Formula	Space group	System	Method	Remark	Equilibrium activation energy for diffusion by the Al vacancy mechanism, relative to its most stable site (Ni-rich limit) [eV]	Activation energy for Al-vacancy-mediated diffusion at equilibrium under Al-rich conditions, referenced to the most stable site [eV]
NiAl	Pm-3m, #221	solute Rh atoms, element-rich limits at μi = μi(pure element) or where a vacancy formation energy reaches zero, other compounds neglected	PBEsol on r2SCAN geometries	the same calculation in r2SCAN missed its lab check; this route is in doubt	3.27	6.63